Simulation summary

crystal  space group  case  method  remark  result  measured
monoclinic tantalum(V) oxide  Cm  -  TPSS  -  calculated band gap Eg 3.3 eV  Ta2O5 (phase not stated): band gap 3.9 eV
trigonal gallium aluminum nitride (Ga2AlN3)  P3m1  +3% [11-20] uniaxial strain  CHGNet 0.3.0 (machine-learned potential)  -  elastic strain energy 4.673 meV per atom; σ (uniaxial, tension positive) 4.412 GPa  -
rhombohedral lithium iridium rhenium oxide (Li2IrReO6)  R3  -  DFT-PBEsol  -  calculated lowest direct bandgap 0.537 eV  -
orthorhombic NbWCN  Pmm2  (010)-plane biaxial strain: -3%  DFT-PBEsol  -  mean atomic volume 10 Å^3/atom  -
FeCo2Ni4Au  Pmm2  -  DFT-r2SCAN  -  net magnetic moment μ 1.2 μ_B/atom  -
hexagonal ordered GaSe0.5S0.5  P63mc  -  GW (G0W0@PBE)  -  calculated band gap Eg 2.1 eV  -
bismuth trichloride  -  free-standing 2D crystal, +0.8% in-plane uniaxial strain perpendicular to the shortest lattice vector  DFT (LDA)  -  calculated lowest direct bandgap 3.356 eV  -
monoclinic hafnium molybdenum nitride (HfMo2N3)  C2/m  -  DFT-PBE  -  mean atomic volume 11 Å^3/atom  -
Si3Sn  P-4m2  -1.6% biaxial strain in the (001) plane  DFT-PBE  doubtful: the gap is so narrow that the bands may be crossed or inverted  calculated band gap Eg 0.1 eV  -
orthorhombic lead strontium tin oxide (PbSrSn2O6)  Pmm2  -  DFT-PBE  without LO-TO splitting  highest phonon wavenumber at q = 0 (without LO–TO splitting) 697 1/cm  -
hexagonal ordered Sn0.5Ge0.5  P63mc  +2.4% [0001] uniaxial strain  DFT (LDA)  -  mean atomic volume 28 Å^3/atom  -
tetragonal barium strontium hafnium oxide (BaSrHf2O6)  P4/mmm  ordering with P4/mmm symmetry, 33% of pairs unlike  PBE0@PBE  -  calculated band gap Eg 6.0 eV  -